Computed values

With r²SCAN+SOC, we obtain for Ga<sub>3</sub>AlP<sub>2</sub>Sb<sub>2</sub> (space group P3m1, no. 156) a formation enthalpy of -0.34 eV atom⁻¹.
With PBEsol, we obtain for BaY3Al8 (space group P3m1) a formation enthalpy of -0.41 eV atom⁻¹.
Calculations on Zn<sub>3</sub>In<sub>3</sub>AsP<sub>2</sub>Te<sub>3</sub> (space group Cm, no. 8) with PBEsol yield a formation enthalpy of -0.30 eV atom⁻¹.
With WC, we obtain for Sr<sub>2</sub>CrTaO<sub>6</sub> (space group I4/m, no. 87) (remark: not the ground state; doubtful: it includes the strain energy of another functional's geometry) a formation enthalpy of -2.89 eV atom⁻¹.
Calculations on Y<sub>3</sub>AuAl<sub>3</sub>Ge<sub>2</sub> (space group P-62m, no. 189) with r²SCAN+SOC yield a formation enthalpy of -0.82 eV atom⁻¹.
Calculations on BaSrScSbO<sub>6</sub> (space group F-43m, no. 216) with r2SCAN yield a formation enthalpy of -2.95 eV atom⁻¹.
With HSE06, we obtain for MgPt<sub>2</sub>Ni (space group Cmmm, no. 65) a formation enthalpy of -0.66 eV atom⁻¹.
Calculations on MgHg<sub>2</sub>Sn<sub>2</sub>Se<sub>5</sub> (space group R3m, no. 160) with PET-OMat-S (machine-learned potential) yield a formation enthalpy of -0.42 eV atom⁻¹.
Calculations on InAl<sub>5</sub>P<sub>3</sub>Sb<sub>3</sub> (space group P3m1, no. 156) with PBEsol+D3(BJ) (remark: doubtful: it includes the strain energy of another functional's geometry) yield a formation enthalpy of -0.14 eV atom⁻¹.
Calculations on Ge<sub>6</sub>STe<sub>5</sub> (space group P-3m1, no. 164) with optB86b-vdW (remark: doubtful: it includes the strain energy of another functional's geometry) yield a formation enthalpy of -0.16 eV atom⁻¹.
With SCAN, we obtain for CdHg<sub>2</sub>MgTe<sub>4</sub> (space group I-4, no. 82) (remark: doubtful: it includes the strain energy of another functional's geometry) a formation enthalpy of -0.44 eV atom⁻¹.
With LDA, we obtain for Al4PAsSb2 (space group P-4m2) a formation enthalpy of -0.28 eV atom⁻¹.
With r2SCAN, we obtain for CdAlGeN3 (space group P21) a formation enthalpy of -0.62 eV atom⁻¹.
With r2SCAN, we obtain for In<sub>2</sub>Ga<sub>3</sub>As<sub>3</sub>P<sub>2</sub> (space group R3m, no. 160) a formation enthalpy of -0.41 eV atom⁻¹.
With BEEF-vdW, we obtain for SrCu<sub>2</sub>Te<sub>2</sub> (space group P-3m1, no. 164) a formation enthalpy of -0.66 eV atom⁻¹.
With PBEsol, we obtain for KLiZnS<sub>2</sub> (space group I-4m2, no. 119) a formation enthalpy of -1.15 eV atom⁻¹.
Calculations on SrCd2O3 (space group P-3m1) with PBEsol yield a formation enthalpy of -1.64 eV atom⁻¹.
Calculations on HfVSn (space group I4/mmm) with HSE06 yield a formation enthalpy of -0.27 eV atom⁻¹.
Calculations on Ba<sub>2</sub>CaNbSe<sub>6</sub> (space group C2/m, no. 12) with PBEsol yield a formation enthalpy of -1.38 eV atom⁻¹.
With r2SCAN, we obtain for Cd<sub>4</sub>HgZnS<sub>6</sub> (space group P3m1, no. 156) a formation enthalpy of -0.73 eV atom⁻¹.
Calculations on In4GaP2Sb3 (space group R3m) with SevenNet-l3i5+D3(BJ) (machine-learned potential) yield a formation enthalpy of -0.08 eV atom⁻¹.
With r2SCAN, we obtain for Li<sub>2</sub>MgCdBiSb (space group Pmm2, no. 25) a formation enthalpy of -0.51 eV atom⁻¹.
With SevenNet-0 (machine-learned potential), we obtain for Ag<sub>2</sub>SiTe<sub>3</sub> (space group P2<sub>1</sub>/c, no. 14) a formation enthalpy of -0.10 eV atom⁻¹.
With vdW-DF2, we obtain for AgSnSb (space group F-43m, no. 216) a formation enthalpy of 0.11 eV atom⁻¹.